| crystal | space group | theory | unscreened plasma frequency [eV] | root-mean-square Fermi velocity [×10⁵ m/s] | ρ0 × λ [×10⁻¹⁶ Ω m²] | lowest Drude plasma frequency [eV] | maximum plasma energy ħω_p [eV] | resistivity × MFP along the best axis [×10⁻¹⁶ Ω m²] |
|---|---|---|---|---|---|---|---|---|
| Ca3Al3P | P21/m | DFT (r2SCAN) | 2.56 | 4.56 | 42.5 | 0.77 | 3.96 | 20.5 |
| monoclinic CuPd8Si2 | C2/m | DFT (r2SCAN) | 4.52 | 5.68 | 14.5 | 4.24 | 4.81 | 13.1 |
| monoclinic InCu2Te2S | Cc | r2SCAN+rVV10 | 2.61 | 3.65 | 28.6 | 2.38 | 2.96 | 22.1 |
| rhombohedral Sn2AuNi2Sb2 | R-3m | DFT (r2SCAN) | 5.49 | 7.26 | 12.6 | 4.77 | 5.82 | 11.4 |
| tetragonal WFe2Si | P4/mmm | DFT (r2SCAN) | 3.71 | 5.09 | 18.8 | 2.74 | 4.11 | 15.6 |
| CaNi2Ga2B | P4/mmm | DFT (r2SCAN) | 4.57 | 5.88 | 14.2 | 3.19 | 5.13 | 11.2 |
| La2CuSnS5 | Cmc21 | DFT (r2SCAN) | 2.14 | 3.64 | 41.8 | 1.65 | 2.47 | 32.5 |
| tetragonal AuCuTiHf | P4mm | DFT (r2SCAN) | 4.20 | 4.50 | 13.3 | 3.48 | 4.52 | 11.4 |